Calculations on tetragonal GdCoSi3 (I4mm) with PBEsol+DMFT (remark: 4f levels left out) yield a calculated bandgap of 0.00 eV. With LDA, we obtain for NiSbAs (Pmn21) a calculated bandgap of 0.00 eV. Calculations on orthorhombic In2TeMoO8 (Cmmm) with r2SCAN+SOC (remark: doubtful: the gap is so narrow that the bands may be crossed or inverted) yield a calculated bandgap of 0.13 eV. Calculations on tetragonal ZrAg2In(110) (P4mm) (9.0 Å film) with PBEsol yield a calculated bandgap of 0.00 eV. With HSE06, we obtain for trigonal germanium(II) telluride (P3m1) a calculated bandgap of 0.00 eV. Experimentally, GeTe (amorphous) has an optical gap of 0.52 eV (298 K, photon energy where absorption coefficient is 100 cm-1). With WC, we obtain for the (100) surface of Zn3Sb2 (P-1) (12.7 Å film) a calculated bandgap of 0.46 eV. Calculations on trigonal Yb2GdIn3 (P-3m1) with HSE03 yield a calculated bandgap of 0.00 eV. Calculations on a (100) film of Ti2PtNi2 (about 10 Å thick (on the ordered crystal's own axes)) with PBEsol yield a calculated bandgap of 0.00 eV.